Within HSE06, vanadous chloride in Pmma is found to have a ΔE_f of -1.74 eV/atom. When VCl2 (P-3m1) is measured, the formation enthalpy is -108 kcal/mol (298 K). Within r2SCAN+U, MnGaAlO4 in Imma is found to have a calculated smallest direct gap of 0.98 eV. Within HSEsol, ThTe2Se in Cmcm is found to have a calculated band gap E_g of 0.00 eV. lithium vanadium disulfide in P3̄m1 was studied in r2SCAN, where its ΔE_f equals -1.37 eV/atom. the ytterbium magnesium sulfide YbMgS₂ in R3̄m was studied in r2SCAN, where its mean atomic volume equals 19.8 Å^3/atom. Within r2SCAN+U+rVV10, the potassium chromium fluoride KCr₂F₆ in I4̄m2 is found to have a magnetization M of 0.00 μB per atom. Within r2SCAN+D4, YMoBr6 in P321 is found to have a theoretical density of 4.58 g cm⁻³ and a formation energy ΔE_cp relative to the most competing phases of 43 meV atom⁻¹. Within r2SCAN+U, vanadium trioxide in P2₁/m (gap: HSE06, wavelength: 589, thickness: 500) is found to have a calculated Kane energy parameter of the lowest vertical band-to-band transition of 0.00 eV.